{"compound": "rupture of the Si–N linkage upon H2PO4⁻ attack on Si(NH2)2F–NHSiH3 (a molecular model of silicon nitride) in aqueous media", "system": "1 M etchant, 3 more waters treated explicitly, associative channel", "method": "r²SCAN-D4/SMD//B3LYP-D4", "remark": "this method missed its lab check", "complexation free energy at 25 °C (reactant complex minus separated reactants) [kJ/mol]": 9.8, "G(TS1) − G(separated reactants) for Si–O bond formation with H transfer at 25 °C [kJ/mol]": 20.9, "ΔG for forming the first intermediate, an adduct, from the separate reactants at 25 °C [kJ/mol]": -37.3, "TS2 free energy referenced to the free reactants (H-transfer step, T = 25 °C) [kJ/mol]": -14.6, "free energy of intermediate 2 (an adduct) with respect to the isolated reactants at 25 °C [kJ/mol]": -19.2}
{"compound": "CGaSc3", "space_group": "Pm-3m", "system": "DFT-r2SCAN optimised crystal structure", "method": "HSE06", "remark": "its Fermi surface is small, so slight doping could change this greatly", "mean Fermi velocity vF [×10⁵ m/s]": 3.20}
{"compound": "germanium-alloyed rutile TiO2 containing 1 Ge in place of Ti per 8 formula units", "system": "commensurately strained (110) film on MoO2, single Cm domain at 0 K, indexed on the ideal rutile cell with a ≤ b, fixed-strain boundary conditions", "method": "r²SCAN+rVV10 with PBEsol's Born charges and ε∞", "remark": "this method missed its lab check; for one orientation of the dopants; undoped rutile TiO2 comes out much too soft", "minimum principal static relative permittivity": 37.1, "intermediate principal static dielectric constant": 59.0, "largest principal static dielectric constant": 69.8}
{"compound": "amorphous InGaZnO_x (In/Ga/Zn molar ratio 2/1/1)", "system": "O atom (bonded to 2 In and 1 Ga; 3.38 Å from the defect) at interstitial H (charge +1; as a hydroxyl; nearest metals In at 2.6 Å, In at 2.8 Å, In at 2.8 Å, In at 3.0 Å and Ga at 3.1 Å)", "method": "LAK on r²SCAN geometries", "remark": "such values missed their lab check; a learned potential made the glass", "¹⁷O quadrupolar coupling constant C_Q [MHz]": 5.45}
{"compound": "bare W(110) surface", "system": "tetrakis(dimethylamido)molybdenum adsorbed on a full inhibitor layer of (dimethylamino)trimethylsilane (bound by SiMe3(NMe2) → SiC5H14N* + ½ H2; 2.0 per nm²), 1.48 nm² periodic slab model", "method": "r²SCAN+rVV10", "shortest H···H distance between the molecule and an inhibitor [Å]": 2.20, "Mo height of the precursor above the pristine layer's top heavy atom [Å]": 2.8, "net Bader charge of the adsorbed molecule [e]": 0.06}
{"compound": "amorphous InGaZnO_x (In/Ga/Zn molar ratio 5/1/3)", "system": "Zn atom (bonded to 5 O at 1.99 to 2.28 Å), quenched sample no. 1, free of defects", "method": "HSE06 on r²SCAN geometries", "remark": "such values missed their lab check; a learned potential made the glass", "electric quadrupole interaction constant C_Q(⁶⁷Zn) [MHz]": 18.0}
{"compound": "*MoO2 → *MoO + *O on Mo(321) predosed with silicon to 16.2 atoms nm⁻²", "system": "periodic surface cell of 1.11 square nanometres", "method": "RPBE//rev-vdW-DF2", "remark": "the barrier may be far too high, as the path may not begin at the reactant's lowest pose; the saddle has no imaginary mode on a rigid slab", "reverse activation barrier from the separately adsorbed products [eV]": 1.61, "TS energy shift, covered minus clean surface, gas-referenced [eV]": 1.92}
{"compound": "amorphous InGaZnO4 (quenching rate = 3 K/ps) with one O atom replaced by N", "system": "replacing O that had bonds to Ga (1.85 Å), Zn (1.97 and 2.14 Å) and In (2.21 Å), n-type limit (EF at CBM), ½N2 and ½O2 reservoirs", "method": "HISS", "remark": "a learned potential made the glass; not checked against measurements, and a related check on crystals missed; one site in one model; includes a lasting rearrangement of the glass", "formation energy in charge state +1 [eV]": 6.50}
{"compound": "gas-phase reaction WF6 + Si(OH)(NH2)3 → W(OSi(NH2)3)F5 + HF", "system": "second reactant: a molecular model of a silanol on nitride; surface modeled: silicon nitride", "method": "r²SCAN-D4//ωB97X-D3(BJ)", "remark": "not checked against measurements", "298 K activation enthalpy for the singlet channel measured from the separated-reactant asymptote [kJ/mol]": 33.6}
{"compound": "activated complex in the gas-phase abstraction reaction of NbCl5 with atomic hydrogen that yields NbCl4 and HCl", "system": "doublet pathway", "method": "ωB97X-D3(BJ)", "magnitude of ν_imag [1/cm]": 1016, "net charge of the first reactant fragment from Hirshfeld population analysis [e]": -0.02, "α minus β electron population on the first reactant's atoms": 0.31}
{"compound": "cubic SiC (3C, F-43m) with 6.25% of the silicon atoms replaced by nitrogen (3.0×10²¹ cm⁻³)", "system": "periodically repeated neutral impurity with 3m point symmetry, at the pure host's r2SCAN lattice constants, SOC not included", "method": "TASK on r²SCAN geometries", "remark": "not checked against measurements", "magnetic moment per dopant atom [μB]": 1, "magnetic moment of the nitrogen atom [μB]": 0.24, "magnetic moment on the nearest neighbors of N [μB]": 0.29}
{"compound": "an SnS-type monolayer of SnSe", "system": "at -2% strain along the zigzag axis with the other axis held, relaxed from a polar start", "method": "r²SCAN+rVV10", "remark": "not checked against measurements", "shortest Sn–Se interatomic distance for Sn with 5 neighbours [Å]": 2.70, "longest Sn–Se bond length (5-fold coordinated Sn) [Å]": 3.31}
{"compound": "AlN(0001) with 75% of the surface Al atoms terminated by NH2 and 25% by NH3", "system": "etch step *Al + *NH2 + HCl(g) + H2O(g) → *Al-Cl + H2O(g) + NH3(g) (HCl turning NH2 into NH3, with H2O as the proton's relay), in-plane supercell area: 1.00 nm2", "method": "r²SCAN+rVV10", "remark": "not checked against measurements; the polar slab has an unscreened field", "Ea (relative to an intermediate) [eV]": 1.36, "TS energy relative to separated reactants [eV]": -0.41, "reverse barrier height referenced to the adsorbed products [eV]": 1.39}
{"compound": "an extra La atom in phosphosilicate glass with one P to eight Si", "system": "charge +1, mean over cells", "method": "PBEsol on r²SCAN geometries", "remark": "not checked against measurements; the glass is a bond-switching model; a lower path may be missing; a saddle is unconfirmed", "ΔE‡ for 10 Å migration from the lowest-energy site [eV]": 2.59}
{"compound": "AuLi2Tl", "space_group": "F-43m", "system": "DFT-r2SCAN optimised crystal structure", "method": "r²SCAN + Boltzmann transport with a constant mean free path", "remark": "not checked against measurements; the lattice has imaginary phonons at 295 K in one or more functionals", "transverse orbital magnetoresistance Δρ/ρ at Bλ = 100 T nm (averaged over three axes) [%]": 0.29, "transverse orbital magnetoresistance Δρ/ρ at Bλ = 1000 T nm (averaged over three axes) [%]": 15, "three-axis-averaged longitudinal orbital magnetoresistance at Bλ = 100 T·nm [%]": 0.20, "three-axis-averaged longitudinal orbital magnetoresistance at Bλ = 1000 T·nm [%]": 9.8}
{"compound": "single Au adatom on suspended single-layer 1H-MoS2 containing one S vacancy in its upper face, at 4% biaxial tension", "method": "HSE06+rVV10 on r²SCAN+rVV10 geometries", "remark": "the same calculation in r2SCAN+rVV10 missed its lab check", "binding energy at the global-minimum site with respect to the free atom, positive if bound [eV]": 3.85, "transition-state energy for penetration relative to the free atom [eV]": -0.36, "ΔE at the most stable site, relative to an adatom on the defect-free sheet [eV]": -3.02, "transition-state energy for passing through the sheet, relative to an adatom on the pristine sheet [eV]": 0.47}
{"compound": "2H-MoS2 (P63/mmc) with As on 6.25% of the S sites (2.3×10²¹ cm⁻³)", "system": "bulk layered crystal, periodic array of neutral dopants, at the undoped r2SCAN+rVV10 lattice, no spin-orbit coupling", "method": "LAK on r²SCAN+rVV10 geometries", "remark": "the same calculation in HSE06 missed its lab check", "rigid-band optical effective mass of the undoped host along the c axis at the same hole density [mₑ]": 1.14, "optical effective mass in the plane normal to c of the pure host with the Fermi level rigidly shifted to give the same hole density [mₑ]": 0.899}
{"compound": "gaseous Ir(iPr-amd)(CO)", "system": "name: carbonyl(N,N'-diisopropylacetamidinato)iridium", "method": "r²SCAN-D4//ωB97X-D3(BJ)", "remark": "not checked against measurements", "first vertical ionization energy [eV]": 6.65, "IP_ad [eV]": 6.48, "vertical EA [eV]": 0.91, "EA_ad [eV]": 1.33, "anion vertical detachment energy [eV]": 1.69}
{"compound": "atomic N adsorbed on α-cristobalite SiO2(101) with 4.9 Si-CH3 per nm²", "system": "coverage 0.61 per nm², reacted: CH3N (with CH3 from the surface, on Si)", "method": "RPBE-D3//r²SCAN+rVV10", "remark": "not checked against measurements; other products may be lower", "E_ads for reactive adsorption from the gas phase (negative if exothermic) [eV]": -3.71}
{"compound": "bare RuAl(110)", "system": "surface Al atom (bonded to 6 Ru and 2 Al, and to N and Si of the adsorbate; 0.2 Å above the adsorbate-free surface's top heavy atom) beside reacted SiH2(NMe2)2 (split into C4H12N2Si (on Al and Ru) and 2 × H (on Ru)), coverage 1.00 per nm²", "method": "r²SCAN ΔSCF on r²SCAN+rVV10 geometries", "remark": "its lab check passed, but had no case like this; its calibration, in a metal, may not carry over; other products may be lower", "Al 2p3/2 core-electron binding energy (CEBE) from EF on a scale anchored to one measured line [eV]": 72.26}
{"compound": "pristine Ir(111)", "system": "surface Ir atom (bonded to 9 Ir, and to Cl of the adsorbate; level with the adsorbate-free surface's top heavy atom; one of 4 alike) beside reacted BCl3 (split into BCl2 (on Ir) and Cl (on Ir)), adsorbed at a surface density of 0.98 × 10¹⁴ per cm²", "method": "r²SCAN on r²SCAN+rVV10 geometries", "remark": "other products may be lower", "ground-state Bader charge of Ir [e]": 0.04, "Q_Bader of Ir (final state, incl. core-hole charge) [e]": -0.11, "highest minus lowest initial-state Ir 4f7/2 core-level shift (CLS) among like atoms [eV]": 0.14}
{"compound": "amorphous Ga-Zn oxide (Ga:Zn = 1:5)", "system": "O vacancy holding one H (charge 0; as H on metal; the missing O was bonded to 2 Ga and 1 Zn; nearest metals Ga at 1.9 Å, Ga at 2.0 Å, Ga at 2.5 Å, Zn at 2.5 Å and Zn at 3.1 Å)", "method": "r²SCAN", "remark": "not checked against measurements; a learned potential made the glass; this form is never the stable one in HSE06", "square root of the second central moment of the full EPR spectrum due to In, Ga and H hyperfine interactions [mT]": 69.9, "standard deviation of the full EPR spectrum due to In, Ga and H hyperfine splittings excluding the largest-contributing nucleus [mT]": 2.0, "spin participation number divided by the number of atoms in the cell (N ≈ 150)": 0.046}
{"compound": "RuSi", "space_group": "Pm-3m", "system": "free-standing [110] nanowire (d = 0.48 nm), modeled as a periodic Ru3Si3 cell of 6 atoms", "method": "r²SCAN", "remark": "not checked against measurements", "E − E_bulk per atom at 0 K [eV/atom]": 1.614, "effective surface energy γ_eff at 0 K (excess energy per nominal area) [J/m²]": 2.50}
{"compound": "bare Ru(0001) surface", "system": "bis(ethylcyclopentadienyl)ruthenium adsorbed on a full inhibitor layer of HCOOH (bound by HCOOH → CHO2* + ½ H2; 7.6 per nm²), 1.57 nm² periodic slab model", "method": "r²SCAN+rVV10", "remark": "not checked against measurements", "energy change on adsorption of the intact molecule (negative if bound) [eV]": -0.92}
{"compound": "β-Ga2O3:Zr (C2/m) with [Zr] = 1.6×10²¹ cm⁻³ (4.17% of the Ga sites)", "system": "charge-neutral periodic doping, site bonded to 6 oxygen atoms, cell fixed to the undoped r2SCAN lattice, dopant site symmetry m, no spin-orbit interaction", "method": "HSE06 on r²SCAN geometries", "remark": "this method missed its lab check", "EF relative to the VB edge [eV]": 5.511, "absorption-edge blueshift [eV]": 1.386, "optical effective mass of the conduction electrons [mₑ]": 0.457, "ħω_p [eV]": 2.19}
{"compound": "silicon oxycarbide (amorphous, 9 at% C, 0 at% H, model formula Si42C10O64)", "system": "reaction Si-O + NH3 → Si-NH2 + H-O of one molecule with one Si-O bond, averaged over 3 representative bonds", "method": "r²SCAN on r²SCAN+rVV10 geometries", "remark": "barely checked against measurements; the glass is a bond-switching model; probably about 0.2 eV too low, to judge by coupled cluster on molecules; at some sites the attacked bond doesn't fully break", "E(TS) − E(free molecule) − E(empty glass) [eV]": 1.77}
{"compound": "[1-10] asymmetric tilt boundary Σ3(774)/(558) in BCC Nb", "method": "r²SCAN", "remark": "this method missed its lab check; may depend on the cell's size", "grain boundary energy [J/m²]": 1.251, "interfacial excess volume per unit area [Å]": 0.15}
{"compound": "gas-phase dissociative electron attachment e⁻ + Mo(NtBu)F2 → MoF2⁻ + NtBu", "method": "B2GP-PLYP-D3(BJ)//ωB97X-D3(BJ)", "remark": "not checked against measurements; a ground state's spin is unsure", "thermodynamic threshold energy at 0 K [eV]": 3.81}
{"compound": "Rh⁺ formation from Rh(PF3)⁺ via PF3 loss in the gas phase", "method": "ωB97M-V//ωB97X-D3(BJ)", "remark": "not checked against measurements; an atom's spin-orbit lowering may be too small", "dissociation energy D_0 [eV]": 1.62}
{"compound": "Cu", "space_group": "Fm-3m", "system": "N_i–S_Cu defect pair, supercell of 108 sites, d_pair = 3.36 Å, no host neighbors in common, CN(N–Cu) = 6", "method": "RPBE on rescaled r²SCAN geometries", "remark": "not checked against measurements", "pair binding energy (positive when binding is favorable) [eV]": 0.162}
{"compound": "amorphous TiO2 surface bearing 4.1 OH groups per nm²", "system": "reaction O-[C6H11]* + Hf(NMe2)4 → O-Hf(NMe2)3* + [C6H11]NMe2 (Hf(NMe2)4 = tetrakis(dimethylamido)hafnium) at a full inhibitor layer of 3-hexyne (bound by hexyne + H* → C6H11*; 2.7 per nm²), less one molecule per cell,, 1.46 nm² periodic slab model", "method": "r²SCAN+rVV10", "remark": "one patch of a glass that a learned potential made", "reacting C-N distance at the transition state [Å]": 2.10, "reacting Hf-O distance at the transition state [Å]": 2.27, "reacting C-O distance at the transition state [Å]": 1.39, "reacting Hf-N distance at the transition state [Å]": 2.28}
{"compound": "amorphous Al2O3 with 7.2 OH groups per square nanometer", "system": "reaction O-H* + HfCl4 → O-HfCl3* + HCl (first ligand exchange), 1.11 nm² simulation cell", "method": "transition-state theory on r²SCAN+rVV10", "remark": "this method missed its lab check on barriers; one patch of a glass that a learned potential made; other bonds change too; the products lie above the transition state; the saddle may be that of another motion", "log₁₀ of the first-order rate constant for reaction from the adsorbed state, in s⁻¹, at 100 °C": 3.8, "log₁₀ of the first-order rate constant for reaction from the adsorbed state, in s⁻¹, at 200 °C": 6.1, "log₁₀ of the first-order rate constant for reaction from the adsorbed state, in s⁻¹, at 300 °C": 7.6, "log₁₀ of the first-order rate constant for reaction from the adsorbed state, in s⁻¹, at 400 °C": 8.7}